Calculated properties

Formula  Case  Functional  Remark  Initial-state O 1s binding-energy shift from the perfect crystal (one atom 0.9 Å from the defect's centre) [eV]  Initial-state O 1s binding-energy shift from the perfect crystal (one atom 2.2 Å from the defect's centre) [eV]  Initial-state O 1s binding-energy shift from the perfect crystal (one atom 2.3 Å from the defect's centre, the 3rd highest in value of 3 sorts there) [eV]  Initial-state O 1s binding-energy shift from the perfect crystal (one atom 2.3 Å from the defect's centre, the 2nd highest in value of 3 sorts there) [eV]  Initial-state O 1s binding-energy shift from the perfect crystal (one atom 2.3 Å from the defect's centre, the highest in value of 3 sorts there) [eV]  Initial-state O 1s binding-energy shift from the perfect crystal (one atom 3.0 Å from the defect's centre, the lower in value of 2 sorts there) [eV]
β-Ga2O3  Be substituting for Ga adjacent to Si substituting for Ga (Be_Ga–Si_Ga), q = 0, 4-fold coordinated Ga site, host Ga–O bond lengths 1.84–1.87 Å  r²SCAN  such values missed their lab check  -0.09  -0.71  -0.65  0.08  0.41  -0.67